formula, theory, net change in energy since the start [eV]
"Si: the Si(001) surface with 1 F added and 3 Si removed, structure 972ea4", r2SCAN, -0.26